* Ti<sub>6</sub>Ga<sub>2</sub>C [Fm-3m], plane: (0 0 1), along: 1 0 0: DFT-r2SCAN τ<sub>ideal</sub> on (001) along [100] 14.74 GPa, γ at τ<sub>max</sub> 20 %
* FeTiO<sub>3</sub> [P-1]: r2SCAN+U τ<sub>ideal</sub> on (001) along [100] 1.88 GPa, γ at τ<sub>max</sub> 4 %
* HfAl4C4 [P-3m1], plane: (0 0 1), along: 1 0 0: DFT-r2SCAN τ<sub>ideal</sub> on (001) along [100] 19.87 GPa, γ at τ<sub>max</sub> 22 %